Computed values

Compound; Space group; Case; Functional; Remark; a_iso(⁹¹Zr) [MHz]
monoclinic ZrO2; No. 14; Ta replacing Zr paired with Ca replacing Zr, charge 0, spin 1/2, about C1 symmetry, nucleus: Zr with 7 O at 2.04 to 2.27 Å, 2.13 Å from the atom with the most spin; HSE; "this charge is never the stable one; the isotropic part is numerically unsure by about 3 MHz; the isotropic part lacks core polarization"; 11.9
HfZrO4; No. 7; Mg replacing Hf paired with C replacing O, polar orthorhombic phase, Hf and Zr in alternate (001) planes, charge +1, spin 1/2, on the O site with 2 Hf and 1 Zr at a mean 2.11 Å, about C1 symmetry, nucleus: Zr with 7 O at 2.10 to 2.30 Å, 2.98 Å from the atom with the most spin; r2SCAN on HSE06 geometries; "this charge is never the stable one; the isotropic part is numerically unsure by about 3 MHz; the isotropic part lacks core polarization; in a test radical the isotropic part was over 25% off the all-electron value"; -18.8